Computed values

We ran r2SCAN on Y2Co2B2C [C2/m] and found that its minimum cobalt–carbon bond distance d_min is 1.78 Å, its minimum cobalt–boron bond distance d_min is 1.99 Å and its minimum yttrium–carbon bond distance d_min is 2.47 Å.